Calculated properties

low-density amorphous InGaZnO<sub>4</sub> (5.24 g/cm³), Ga atom (bonded to 5 O; 3.96 Å from the defect) at an O vacancy (charge 0; the missing O was bonded to 1 In, 1 Ga and 1 Zn; nearest metals Ga at 1.5 Å, In at 1.9 Å, Zn at 3.0 Å, Zn at 3.4 Å and Zn at 3.7 Å) by r²SCAN (remark: not checked against measurements; a learned potential made the glass; with the core hole its sign may differ) => initial-state Ga 1s core-level binding energy shift relative to the Ga average in the defect-free film 0.17 eV, initial-state contribution to the Ga 1s binding energy shift, referenced to the same atom with no defect present 0.08 eV
amorphous oxide of Ga and Zn in the atomic ratio 5:1, Ga atom (bonded to 5 O; 3.21 Å from the defect) at an O vacancy (charge 0; the missing O was bonded to 3 Ga; nearest metals Ga at 1.4 Å, Ga at 1.5 Å, Ga at 2.1 Å, Ga at 3.2 Å and Ga at 3.3 Å) by r²SCAN (remark: not checked against measurements; a learned potential made the glass; with the core hole its sign may differ) => initial-state Ga 1s core-level binding energy shift relative to the Ga average in the defect-free film -0.57 eV, initial-state contribution to the Ga 1s binding energy shift, referenced to the same atom with no defect present -0.59 eV
amorphous phase of In-Ga-Zn-O with 2:2:1 cation stoichiometry, Ga atom (bonded to 4 O; 3.28 Å from the defect) at interstitial H (charge -1; as H on metal; nearest metals In at 1.7 Å, Ga at 2.5 Å, Ga at 2.6 Å, Ga at 3.3 Å and Ga at 3.3 Å) by r²SCAN (remark: not checked against measurements; a learned potential made the glass; the structure isn't a minimum in HSE06; usually not the lowest form at this charge; without the cell's charged background, about 0.2 eV higher per unit of positive charge; with the core hole its sign may differ) => initial-state Ga 1s core-level binding energy shift relative to the Ga average in the defect-free film 0.41 eV, initial-state contribution to the Ga 1s binding energy shift, referenced to the same atom with no defect present -0.05 eV
amorphous phase of In-Ga-Zn-O with 1:3:2 cation stoichiometry, Ga atom (bonded to 4 O; 3.62 Å from the defect) at an O vacancy (charge +2; the missing O was bonded to 2 In and 1 Ga; nearest metals Ga at 2.0 Å, Ga at 2.4 Å, In at 2.4 Å, In at 3.0 Å and Ga at 3.0 Å) by r²SCAN (remark: not checked against measurements; a learned potential made the glass; includes a lasting rearrangement of the glass; without the cell's charged background, about 0.2 eV higher per unit of positive charge; with the core hole its sign may differ) => initial-state Ga 1s core-level binding energy shift relative to the Ga average in the defect-free film 0.08 eV, initial-state contribution to the Ga 1s binding energy shift, referenced to the same atom with no defect present 0.17 eV
amorphous phase of In-Ga-Zn-O with 2:1:2 cation stoichiometry, Ga atom (bonded to 5 O; 3.28 Å from the defect) at an O vacancy (charge +2; the missing O was bonded to 1 In and 2 Ga; nearest metals Ga at 2.6 Å, In at 2.7 Å, Ga at 2.8 Å, Zn at 3.3 Å and Ga at 3.3 Å) by r²SCAN (remark: not checked against measurements; a learned potential made the glass; without the cell's charged background, about 0.2 eV higher per unit of positive charge; with the core hole its sign may differ) => initial-state Ga 1s core-level binding energy shift relative to the Ga average in the defect-free film -0.23 eV, initial-state contribution to the Ga 1s binding energy shift, referenced to the same atom with no defect present 0.09 eV
amorphous oxide of In and Ga in the atomic ratio 2:1, Ga atom (bonded to 5 O; 3.88 Å from the defect) at interstitial H (charge -1; as a hydroxyl; nearest metals Ga at 2.3 Å, In at 2.6 Å, Ga at 2.7 Å, In at 3.0 Å and Ga at 3.5 Å) by r²SCAN (remark: not checked against measurements; a learned potential made the glass; it may ionize in a larger cell; metals trap two of the electrons, and in HSE06 such forms are almost never as stable as charge +1; includes a lasting rearrangement of the glass; without the cell's charged background, about 0.2 eV higher per unit of positive charge; with the core hole its sign may differ) => initial-state Ga 1s core-level binding energy shift relative to the Ga average in the defect-free film 0.15 eV, initial-state contribution to the Ga 1s binding energy shift, referenced to the same atom with no defect present -0.04 eV
amorphous In-Ga-Zn oxide (In:Ga:Zn = 1:4:1), Ga atom (bonded to 4 O; 3.31 Å from the defect) at interstitial H (charge -1; as H on metal; nearest metals Ga at 1.5 Å, Zn at 1.7 Å, Ga at 2.9 Å, Ga at 3.3 Å and Ga at 3.4 Å) by r²SCAN (remark: not checked against measurements; a learned potential made the glass; usually not the lowest form at this charge; without the cell's charged background, about 0.2 eV higher per unit of positive charge; with the core hole its sign may differ) => initial-state Ga 1s core-level binding energy shift relative to the Ga average in the defect-free film -0.34 eV, initial-state contribution to the Ga 1s binding energy shift, referenced to the same atom with no defect present -0.07 eV
amorphous oxide of In and Ga in the atomic ratio 1:5, Ga atom (bonded to 6 O; 3.68 Å from the defect) at interstitial H (charge -1; as H on metal; nearest metals Ga at 1.5 Å, Ga at 2.5 Å, In at 2.5 Å, Ga at 3.0 Å and Ga at 3.2 Å) by r²SCAN (remark: not checked against measurements; a learned potential made the glass; usually not the lowest form at this charge; includes a lasting rearrangement of the glass; without the cell's charged background, about 0.2 eV higher per unit of positive charge; with the core hole its sign may differ) => initial-state Ga 1s core-level binding energy shift relative to the Ga average in the defect-free film -0.07 eV, initial-state contribution to the Ga 1s binding energy shift, referenced to the same atom with no defect present 0.00 eV
amorphous phase of In-Ga-Zn-O with 4:2:3 cation stoichiometry, Ga atom (bonded to 4 O; 2.88 Å from the defect) at interstitial H (charge -1; as a hydroxyl; nearest metals In at 2.4 Å, In at 2.5 Å, Ga at 2.9 Å, Ga at 2.9 Å and In at 3.1 Å) by r²SCAN (remark: not checked against measurements; a learned potential made the glass; it may ionize in a larger cell; metals trap two of the electrons, and in HSE06 such forms are almost never as stable as charge +1; includes a lasting rearrangement of the glass; without the cell's charged background, about 0.2 eV higher per unit of positive charge; with the core hole its sign may differ) => initial-state Ga 1s core-level binding energy shift relative to the Ga average in the defect-free film -0.12 eV, initial-state contribution to the Ga 1s binding energy shift, referenced to the same atom with no defect present -0.02 eV
amorphous oxide of In and Ga in the atomic ratio 1:2, Ga atom (bonded to 4 O; 3.04 Å from the defect) at an O vacancy holding two H (charge +2; as one H on metal and a hydroxyl; the missing O was bonded to 4 Ga; nearest metals Ga at 1.8 Å, Ga at 2.0 Å, Ga at 2.2 Å, Ga at 2.2 Å and Ga at 3.3 Å) by r²SCAN (remark: not checked against measurements; a learned potential made the glass; without the cell's charged background, about 0.2 eV higher per unit of positive charge; with the core hole its sign may differ) => initial-state Ga 1s core-level binding energy shift relative to the Ga average in the defect-free film 0.46 eV, initial-state contribution to the Ga 1s binding energy shift, referenced to the same atom with no defect present 0.30 eV
amorphous phase of In-Ga-Zn-O with 5:1:3 cation stoichiometry, Ga atom (bonded to 4 O; 3.78 Å from the defect) at interstitial H (charge +1; as a hydroxyl; nearest metals Zn at 2.3 Å, In at 2.6 Å, In at 2.7 Å, In at 2.7 Å and Zn at 3.0 Å) by r²SCAN (remark: not checked against measurements; a learned potential made the glass; without the cell's charged background, about 0.2 eV higher per unit of positive charge; with the core hole its sign may differ) => initial-state Ga 1s core-level binding energy shift relative to the Ga average in the defect-free film 0.34 eV, initial-state contribution to the Ga 1s binding energy shift, referenced to the same atom with no defect present 0.03 eV
amorphous oxide of In and Ga in the atomic ratio 3:1, Ga atom (bonded to 4 O; 3.73 Å from the defect) at an O vacancy (charge +2; the missing O was bonded to 2 In and 1 Ga; nearest metals In at 2.5 Å, In at 2.6 Å, Ga at 2.9 Å, Ga at 3.1 Å and In at 3.5 Å) by r²SCAN (remark: not checked against measurements; a learned potential made the glass; without the cell's charged background, about 0.2 eV higher per unit of positive charge; with the core hole its sign may differ) => initial-state Ga 1s core-level binding energy shift relative to the Ga average in the defect-free film -0.05 eV, initial-state contribution to the Ga 1s binding energy shift, referenced to the same atom with no defect present 0.03 eV
amorphous Ga-Zn oxide (Ga:Zn = 1:1), Ga atom (bonded to 4 O; 3.79 Å from the defect) at an O vacancy holding one H (charge +1; as H on metal; the missing O was bonded to 2 Ga and 2 Zn; nearest metals Ga at 1.8 Å, Zn at 2.0 Å, Ga at 2.5 Å, Zn at 2.7 Å and Zn at 2.9 Å) by r²SCAN (remark: not checked against measurements; a learned potential made the glass; without the cell's charged background, about 0.2 eV higher per unit of positive charge; with the core hole its sign may differ) => initial-state Ga 1s core-level binding energy shift relative to the Ga average in the defect-free film -0.35 eV, initial-state contribution to the Ga 1s binding energy shift, referenced to the same atom with no defect present -0.03 eV
amorphous In-Ga-Zn oxide (In:Ga:Zn = 3:1:2), Ga atom (bonded to 5 O; 2.40 Å from the defect) at an O vacancy (charge +2; the missing O was bonded to 2 In and 1 Ga; nearest metals Ga at 2.4 Å, In at 2.6 Å, Ga at 3.2 Å, In at 3.3 Å and Zn at 3.4 Å) by r²SCAN (remark: not checked against measurements; a learned potential made the glass; without the cell's charged background, about 0.2 eV higher per unit of positive charge; with the core hole its sign may differ) => initial-state Ga 1s core-level binding energy shift relative to the Ga average in the defect-free film 0.07 eV, initial-state contribution to the Ga 1s binding energy shift, referenced to the same atom with no defect present 0.22 eV
amorphous Ga<sub>2</sub>O<sub>3</sub>, Ga atom (bonded to 5 O; 3.80 Å from the defect) at an O vacancy (charge +2; the missing O was bonded to 3 Ga; nearest metals Ga at 2.3 Å, Ga at 2.4 Å, Ga at 2.7 Å, Ga at 3.0 Å and Ga at 3.3 Å) by r²SCAN (remark: not checked against measurements; a learned potential made the glass; without the cell's charged background, about 0.2 eV higher per unit of positive charge; with the core hole its sign may differ) => initial-state Ga 1s core-level binding energy shift relative to the Ga average in the defect-free film -0.15 eV, initial-state contribution to the Ga 1s binding energy shift, referenced to the same atom with no defect present -0.03 eV
amorphous oxide of Ga and Zn in the atomic ratio 2:1, Ga atom (bonded to 4 O; 3.37 Å from the defect) at an O vacancy holding one H (charge +1; as H on metal; the missing O was bonded to 2 Ga and 1 Zn; nearest metals Ga at 1.8 Å, Zn at 2.2 Å, Ga at 2.8 Å, Ga at 3.1 Å and Ga at 3.3 Å) by r²SCAN (remark: not checked against measurements; a learned potential made the glass; without the cell's charged background, about 0.2 eV higher per unit of positive charge; with the core hole its sign may differ) => initial-state Ga 1s core-level binding energy shift relative to the Ga average in the defect-free film -0.21 eV, initial-state contribution to the Ga 1s binding energy shift, referenced to the same atom with no defect present 0.00 eV
amorphous phase of In-Ga-Zn-O with 1:1:2 cation stoichiometry, Ga atom (bonded to 4 O; 3.86 Å from the defect) at interstitial H (charge -1; as H on metal; nearest metals Zn at 1.7 Å, In at 2.1 Å, Zn at 2.3 Å, Ga at 2.6 Å and In at 3.2 Å) by r²SCAN (remark: not checked against measurements; a learned potential made the glass; usually not the lowest form at this charge; without the cell's charged background, about 0.2 eV higher per unit of positive charge; with the core hole its sign may differ) => initial-state Ga 1s core-level binding energy shift relative to the Ga average in the defect-free film -0.06 eV, initial-state contribution to the Ga 1s binding energy shift, referenced to the same atom with no defect present -0.01 eV
amorphous oxide of In and Ga in the atomic ratio 1:1, Ga atom (bonded to 5 O; 3.18 Å from the defect) at an O vacancy (charge 0; the missing O was bonded to 1 In and 2 Ga; nearest metals Ga at 1.7 Å, Ga at 1.7 Å, In at 2.5 Å, In at 2.9 Å and Ga at 3.2 Å) by r²SCAN (remark: not checked against measurements; a learned potential made the glass; with the core hole its sign may differ) => initial-state Ga 1s core-level binding energy shift relative to the Ga average in the defect-free film -0.28 eV, initial-state contribution to the Ga 1s binding energy shift, referenced to the same atom with no defect present -0.06 eV
amorphous In-Ga-Zn oxide (In:Ga:Zn = 2:3:1), Ga atom (bonded to 5 O; 3.18 Å from the defect) at an O vacancy holding one H (charge +1; as H on metal; the missing O was bonded to 1 In and 2 Ga; nearest metals Ga at 2.0 Å, In at 2.0 Å, Ga at 2.4 Å, Ga at 3.5 Å and Zn at 3.5 Å) by r²SCAN (remark: not checked against measurements; a learned potential made the glass; without the cell's charged background, about 0.2 eV higher per unit of positive charge; with the core hole its sign may differ) => initial-state Ga 1s core-level binding energy shift relative to the Ga average in the defect-free film -0.23 eV, initial-state contribution to the Ga 1s binding energy shift, referenced to the same atom with no defect present 0.11 eV
amorphous phase of In-Ga-Zn-O with 3:2:1 cation stoichiometry, Ga atom (bonded to 5 O; 3.30 Å from the defect) at interstitial H (charge +1; as a hydroxyl; nearest metals In at 2.4 Å, In at 2.6 Å, Ga at 2.6 Å, Ga at 2.6 Å and Zn at 2.7 Å) by r²SCAN (remark: not checked against measurements; a learned potential made the glass; without the cell's charged background, about 0.2 eV higher per unit of positive charge; with the core hole its sign may differ) => initial-state Ga 1s core-level binding energy shift relative to the Ga average in the defect-free film -0.03 eV, initial-state contribution to the Ga 1s binding energy shift, referenced to the same atom with no defect present 0.07 eV
amorphous phase of In-Ga-Zn-O with 2:1:1 cation stoichiometry, Ga atom (with a share of the trapped electrons; neighbours O at 2.01, 2.04, 2.05 and 2.13 Å; nearest metal Zn at 2.69 Å; 1.56 Å from the defect) at an O vacancy (charge 0; the missing O was bonded to 2 Ga and 1 Zn; nearest metals Zn at 1.5 Å, Ga at 1.6 Å, Ga at 2.3 Å, Ga at 2.5 Å and Ga at 3.4 Å) by r²SCAN (remark: not checked against measurements; a learned potential made the glass; with the core hole its sign may differ) => initial-state Ga 1s core-level binding energy shift relative to the Ga average in the defect-free film 0.32 eV, initial-state contribution to the Ga 1s binding energy shift, referenced to the same atom with no defect present 0.06 eV
amorphous Ga-Zn oxide (Ga:Zn = 1:5), Ga atom (bonded to 5 O; 3.84 Å from the defect) at interstitial H (charge -1; as a hydroxyl; nearest metals Zn at 2.2 Å, Ga at 2.3 Å, Zn at 2.5 Å, Zn at 2.6 Å and Zn at 2.7 Å) by r²SCAN (remark: not checked against measurements; a learned potential made the glass; metals trap two of the electrons, and in HSE06 such forms are almost never as stable as charge +1; includes a lasting rearrangement of the glass; without the cell's charged background, about 0.2 eV higher per unit of positive charge; with the core hole its sign may differ) => initial-state Ga 1s core-level binding energy shift relative to the Ga average in the defect-free film -0.19 eV, initial-state contribution to the Ga 1s binding energy shift, referenced to the same atom with no defect present -0.07 eV
amorphous In-Ga-Zn oxide (In:Ga:Zn = 1:2:1), Ga atom (bonded to 4 O; 2.54 Å from the defect) at interstitial H (charge +1; as a hydroxyl; nearest metals In at 2.5 Å, Ga at 2.5 Å, In at 2.6 Å, Ga at 3.0 Å and Ga at 3.0 Å) by r²SCAN (remark: not checked against measurements; a learned potential made the glass; includes a lasting rearrangement of the glass; without the cell's charged background, about 0.2 eV higher per unit of positive charge; with the core hole its sign may differ) => initial-state Ga 1s core-level binding energy shift relative to the Ga average in the defect-free film 0.25 eV, initial-state contribution to the Ga 1s binding energy shift, referenced to the same atom with no defect present 0.09 eV